DFT results

Compound  Space group  Case  Functional  Remark  Result
Li2Co3NbO8  R-3m  -  DFT (PBE)  -  lattice constant a 5.836 angstrom; length of lattice vector c 14.03 angstrom; crystallographic density Dx 4.956 g cm⁻³; average nearest-neighbor distance 1.931 angstrom
trigonal ordered In0.75Ga0.25S  P3m1  -  PBE+D3(BJ)  -  crystallographic density Dx 4.519 g cm⁻³; average nearest-neighbor distance 2.489 angstrom; lattice constant a 3.802 angstrom; length of lattice vector c 15.92 angstrom; average distance from the S site to its 3 nearest neighbors 2.489 angstrom
tetragonal CrWO6  P4/mmm  -3% biaxial strain in the (001) plane  DFT (PBE)  -  total magnetic moment per atom 0.02 μ_B/atom
CuAu-I-type GaSb0.5As0.5  -  -0.8% biaxial strain in the (110) plane  DFT (LDA)  -  average volume per atom 25.0 Å^3/atom
Pt4Bi7Sb  R3  -  DFT (PBE)  -  theoretical band gap Eg 0.00 eV
trigonal Pr2O3  P-3m1  -  DFT (PBEsol)  -  total magnetic moment per atom 0.80 μ_B/atom
tetragonal FeCa2SbO6  P4/mmm  -  LAK  -  total magnetic moment per atom 0.48 μ_B/atom
Sc2Se2Te  -  2D sheet, on the lattice of Ga2Se2Te  DFT (PBE)  -  VBM depth below vacuum 5.23 eV
CdZnTe2  R3m  -2.25% biaxial strain in the (0001) plane  DFT (PBE)  doubtful: it includes the strain energy of another functional's geometry  strain-induced change in total energy 31.44 meV per atom
cubic Co2Mo  Fd-3m  -  BLYP  -  total magnetic moment per atom 0.41 μ_B/atom
zinc-blende BiGa  F-43m  -3% biaxial strain in the (110) plane  PET-MAD-S 1.6 (machine-learned potential)  -  average volume per atom 30.7 Å^3/atom
orthorhombic PdTiZrSi3  Amm2  -  WC  -  mean density of states in a window of roughly ±0.2 eV centred on EF 0.700 states/eV per atom